{"formula": "the reaction Al(Me-amd)(CH3)* → Al(CH3)* + Me-amd* on Al/Cu-terminated η2-CuAl(001) (axes b < c < a)", "case": "Me-amd: N,N'-dimethylacetamidinate", "xc": "rev-vdW-DF2", "remark": "the saddle has no imaginary mode on a rigid slab", "Al-N bond length in the transition state (breaking bond) [angstrom]": 3.34, "ZPE correction to the forward barrier [eV]": 0.01}
{"formula": "the reaction AlH3(N(CH3)3)* → AlH3* + N(CH3)3* on Al-terminated Al3Ta(110) precovered with 7.2 Cl per nm²", "case": "1.4 nm² cell", "xc": "rev-vdW-DF2", "remark": "the layer has a lower arrangement that the search missed; the surface itself rearranges; may include a further rebuilding of the surface; further bonds break past the saddle", "Al-N bond length in the transition state (breaking bond) [angstrom]": 3.55, "transition-state imaginary-mode wavenumber with immobile slab atoms, sign dropped [1/cm]": 22, "q_Bader(ads) at the TS [e]": -0.68, "ZPE correction to the forward barrier [eV]": -0.09}
{"formula": "reaction Al(N(CH3)2)* → Al* + N(CH3)2* on Al/Cu-terminated θ-CuAl2(101)", "xc": "rev-vdW-DF2", "Al-N bond length in the transition state (breaking bond) [angstrom]": 2.95, "transition-state imaginary-mode wavenumber with immobile slab atoms, sign dropped [1/cm]": 50, "q_Bader(ads) at the TS [e]": -0.40, "ZPE correction to the forward barrier [eV]": -0.04}